* loss of one H atom from adsorbed CH3C(CH)O to the Mo(110) surface, leaving CH3C(C)O* and H*: r2SCAN+rVV10//rev-vdW-DF2 (remark: not checked against measurements) ΔE_rxn (species adsorbed separately) -0.37 eV
* low-density a-InGaZnO4 (ρ = 4.75 g/cm³), Ga atom (bonded to 4 O; 2.89 Å from the defect) at an O vacancy (charge +2; the missing O was bonded to 1 In, 1 Ga and 1 Zn; nearest metals Zn at 2.0 Å, In at 2.3 Å, Ga at 2.9 Å, Zn at 3.2 Å and Ga at 3.3 Å): HSE06 on r2SCAN geometries (remark: such values missed their lab check; a learned potential made the glass) ⁷¹Ga quadrupolar coupling constant C_Q 26.4 MHz
* 2-atom Rh cluster on TiN(111), with a full layer of O in the places of the next N, and H on one O in three, lowest form found, unreacted with the surface: r2SCAN+rVV10 (remark: this method missed its lab check; rests on an intact structure that is metastable against reacting with the surface; an idealized termination) island binding energy per atom with respect to well-separated adatoms (> 0 if bound) 0.43 eV, binding energy of one atom to the rest of the adsorbed cluster, relative to an isolated adatom (positive if bound) 0.86 eV, energy per metal atom referenced to the bulk phase of the metal 3.60 eV, cohesive energy per atom of the adsorbed cluster, including its bonding to the surface, vs. free atoms (positive = bound) 2.19 eV
* otherwise H-covered 4H-SiC(000-1) with bilayer steps, reaction C2H5* → H* + C2H4(g) (β-hydride elimination; the group's β H atom goes to the Si atom that bore the alkyl) at two neighbouring atoms of a step's edge (Si-C2H5 and Si-H), 2.62 nm² cell: rev-vdW-DF2//r2SCAN+rVV10 (remark: not checked against measurements) Ea 3.20 eV, backward barrier from the adsorbed products 2.25 eV
* free-standing (110) slab of polar orthorhombic (Pca21) HfO2 with 8 cation layers, polar axis c, with 1 HCl taken up on each face per 36 Å² cell: r2SCAN+rVV10 (remark: not checked against measurements) average bond length of surface Cl bonded to 1 cation 2.41 Å, mean q_Bader of surface Cl bound to 1 cation -0.69 e, mean bond distance from surface O to its 3 nearest-neighbor cations 2.09 Å, average net atomic charge (Bader) of surface oxygen with 3 cation neighbors -1.30 e, average bond length of surface OH bridging 2 metal atoms 2.18 Å, average net charge from Bader analysis of surface OH attached to 2 metal centers -0.69 e
* α-quartz SiO2 (space group P3221), As on Si's site next to P on Si's site, charge +1, spin 1/2, about C1 symmetry, nucleus: P with 4 O at 1.52 to 1.54 Å, part of the defect, 3.14 Å from the atom with the most spin: r2SCAN on HSE06 geometries (remark: this charge is never the stable one; the isotropic part lacks core polarization) isotropic ³¹P hyperfine coupling constant -4.89 MHz, axial hyperfine parameter b of phosphorus-31 (with A∥ = a + 2b) 5.57 MHz
* Si at the Σ5 (210)[001] symmetric tilt grain boundary in fcc Cu, substituting for Cu, 1.17 solute atoms per nm²: r2SCAN shortest Si–Cu interatomic distance 2.24 Å, Bader charge of the Si solute 0.17 e, GB expansion along the plane normal, referenced to the clean GB 0.02 Å
* missing O atom with S added, near the boundary of amorphous HfO2 on amorphous InGa3Zn2O8, 0.2 Å into the amorphous HfO2 from interface 1: HSE06 (remark: one site in one model; this method missed its lab check) isotropic 33S hyperfine splitting constant of the atom bearing the most spin density, in the +1 charge state 22.8 MHz